Formula  Symmetry  Case  Functional  Remark  Result
Si dangling bond bonded to two Si atoms and one Ge atom near the interface of a HfO2/SiO2 gate stack on strained Si0.75Ge0.25(001), Si0.75Ge0.25 at the in-plane lattice constant of Si  -  0.4 Å into the Si0.75Ge0.25 from interface 1, the upper (001) face of Si0.75Ge0.25 against SiO2, total charge 0, reaction: Si-H → bare Si + H on a nearby anion  HISS + transition-state theory with a kT/h prefactor  one path at one site in one model; the same calculation in HSE06 missed its lab check  log10 of the ZPE-corrected forward rate constant in s⁻¹ at 125 °C -22.5; log10 of the ZPE-corrected forward rate constant in s⁻¹ at 400 °C -7.8; log10 of the ZPE-corrected reverse rate constant in s⁻¹ at 125 °C 9.0; log10 of the ZPE-corrected reverse rate constant in s⁻¹ at 400 °C 10.8
diamond cubic elemental silicon  Fd-3m, no. 227  Cd substitutional (CdSi), charge -1, spin 1/2, about Cs symmetry, nucleus: Si with 3 Si at 2.32 to 2.33 Å and 1 Cd at 2.61 Å, with the most spin  HSE06  sensitive to the k-mesh; the isotropic part lacks core polarization  weakest principal silicon-29 hyperfine coupling -72.9 MHz; intermediate-magnitude principal value of the ²⁹Si hyperfine tensor -73.1 MHz; largest-magnitude principal value of the ²⁹Si hyperfine tensor -206 MHz
clean Ru(0001)  -  surface Ru atom (bonded to 9 Ru, and to Cl of the adsorbate; level with the adsorbate-free surface's top heavy atom; one of 9 alike) beside reacted GeCl4 (split into ClGe (on Ru) and 3 × Cl (on Ru)), adsorbed at an areal density of 0.99/nm²  RPBE ΔSCF on r2SCAN+rVV10 geometries  its lab check passed, but had no case like this; other products may be lower  Ru 3d5/2 core-level binding energy relative to EF (calibrated against one experimental peak) 279.77 eV; Ru 3d5/2 binding energy shift relative to the substrate peak -0.23 eV
clean (010) face of orthorhombic NiSi (Pnma, shortest axis b)  -  Cl atom (in Cl3Si; bonded to Si, and to Ni of the surface) of reacted SiCl4 (split into Cl3Si (on Ni and Si) and Cl (on Si)), adsorbed at an areal density of 0.89/nm²  r2SCAN ΔSCF on r2SCAN+rVV10 geometries  its lab check passed, but had no case like this; the thin slab distorts; the surface is metastable, as it has a lower form; other products may be lower  Cl 2p3/2 core-level binding energy relative to EF (calibrated against one experimental peak) 199.55 eV
H_i in a-In-Zn-O (In:Zn = 1:2)  -  mean over 3 sites with 2 In and 1 Zn nearby  HSE06  a learned potential made the glass; probably too shallow; leaves out levels buried in the valence band; some of its traps are shallow in r2SCAN, and may ionise in a larger cell  Kohn-Sham eigenvalue of the occupied H state minus E_CBM (q = -1) -1.67 eV
polar dissociation of an isolated SiF3(NH3) molecule to SiF3⁻ and NH3⁺ by electron impact  -  -  CCSD(T)//ωB97X-D3(BJ)  not checked against measurements  minimum energy thermochemically required for the reaction at 0 K 8.15 eV
polar orthorhombic (Pca21) HfO2 with Mg on 3.12% of the cation sites and compensating vacancies on 1.56% of the O sites  -  (111) film at 0% biaxial strain, one quasi-random Hf31MgO63 cell, uniform polarization reversal through the tetragonal structure  LDA  the same calculation in r2SCAN+rVV10 missed its lab check; the tetragonal structure is distorted; real films switch at far lower fields  intrinsic coercive field from the maximum slope of the switching path, forward 16.4 MV/cm; backward-switching intrinsic Ec, from the steepest gradient of the energy–polarization path 15.1 MV/cm
Al3Ni5  Cmmm, no. 65  off-center substitutional O at the Al site, Al(4j), setting with a < b  LAK + defect scattering theory  not checked against measurements  average residual resistivity per at.% over crystal directions, dilute limit 31.1 μΩ cm per at.%
gas-phase dissociative electron attachment e⁻ + SnMe2(OH) → SnMe2⁻ + OH  -  -  r2SCAN-D4//ωB97X-D3(BJ)  not checked against measurements  minimum energy thermochemically required for the reaction at 0 K 2.04 eV
O dangling bond (backed by one Si) with added H near the interface of SiO2 on Si(001) (model 3)  -  within non-crystalline SiO2, 5.4 Å from interface no. 1  r²SCAN  one site in one model; a lower structure may be missing; the same calculation in HSE06 missed its lab check  reaction energy ΔE for passivation with a reservoir of H2 molecules (Fermi level in the middle of the silicon band gap, negative when exothermic) -2.28 eV
gaseous InH3(OH2)  -  -  PBE0-D3(BJ)  -  dipole moment 3.38 D; E(HOMO) -7.57 eV; calculated frontier orbital energy gap 6.39 eV; zero-point vibrational energy 110.1 kJ mol⁻¹; absolute entropy at 298 K (standard state) 314 J/(mol K); strongest IR band position (harmonic) 1764 cm^-1
CuAu-I ordered GaInAs2  -  As antisite on the In site (AsIn), spin state with total moment 0 μB for defect charge +2 and 1 μB for defect charge +1  DD-r2SCAN  -  configuration-coordinate difference ΔQ between the q = +2 and q = +1 equilibrium geometries 2.20 amu^½ Å; largest single-atom relaxation between charge states +2 and +1 0.10 Å